Task: estimate the PET-OMat-S (machine-learned potential) result for Hg₃SnS₂Te₂ [P4/mmm].
Answer: G_Hill 15.42 GPa, VRH Young's modulus 41.77 GPa, elastic constant C11 80.43 GPa, elastic constant C12 38.13 GPa, elastic constant C13 40.74 GPa and elastic constant C33 47.47 GPa

Task: estimate the PBE result for SnGeBi4Te8 [C2/m] (-2.25% biaxial strain in the (001) plane, other dimensions held).
Answer: mean density of states in a window of roughly ±0.4 eV centred on E_F 0.445 states/eV per atom

Task: estimate the PBE result for CsKCrF₆ [F4̄3m].
Answer: magnetization M 0.22 μB per atom

Task: estimate the PBEsol result for ReFeAs [P6̄2m] (at p = 10 GPa).
Answer: mean density of states in a window of roughly ±0.2 eV centred on E_F 0.710 states/eV per atom, spin polarisation in the vicinity of the Fermi level 21.45 % and maximum site-projected spin moment 0.285 Bohr magnetons

Q: What does HSE06 give for LuScTi₂O₇ [C2/c] (remark: doubtful: it includes the strain energy of another functional's geometry)?
A: The energy difference ΔE with respect to the C2 ordered configuration is 4.888 meV atom⁻¹.

Task: estimate the MACE-MPA-0 (machine-learned potential) result for BaSrTi2O6 [P4/mmm].
Answer: heat of formation -3.25 eV per atom

Q: What does PBEsol give for Hg₂Zn₄Se₃Te₃ [P3m1] (+2.25% shear deformation between [112̄0] and [0001])?
A: The calculated band gap is 0.00 eV.

Task: estimate the SevenNet-0 (machine-learned potential) result for WS3 [Pm-3m] (+4.5% biaxial strain in the (001) plane) (remark: without LO-TO splitting).
Answer: maximum zone-center phonon frequency (no LO-TO splitting) 269 1/cm

Q: What does PET-OMat-S (machine-learned potential) give for CaCd2 [P63/mmc]?
A: The cell volume per atom is 25.8 Å3/atom.

Task: estimate the PBE+D3(BJ) result for GaAl₂PAs₂ [I4̄m2].
Answer: K_0 77 GPa

Task: estimate the r²SCAN result for HfTi₃Nb₂N₆ [P3m1] (at p = 6 GPa).
Answer: mean density of states in a window of roughly ±0.4 eV centred on E_F 0.406 states/eV per atom

Task: estimate the mBJ result for Ag₂TaNbO₆ [P4/m].
Answer: direction-averaged hole mass m_h (harmonic mean) 1.416 mₑ